DFT results

| Compound | Symmetry | System | Functional | Remark | Surface energy [J/m²] |
|---|---|---|---|---|---|
| La3RhNi2Sn3 | P-62m, hexagonal | (10-10) surface plane, t_film = 12.8 Å | HISS | doubtful: it includes the strain energy of another functional's geometry | 1.16 |
| Be6NiZn | R-3m, rhombohedral | (11-20) surface plane, t_film = 7.3 Å | SG4 | doubtful: it includes the strain energy of another functional's geometry | 1.94 |
| Mg2SeTe | I-42d | (110) surface, 13.1 Å film | MACE-MPA-0 (machine-learned potential) | - | 0.36 |
| PtAg | R-3m, rhombohedral | (10-11) surface plane, t_film = 9.6 Å | HSE06 hybrid DFT | doubtful: it includes the strain energy of another functional's geometry | 1.24 |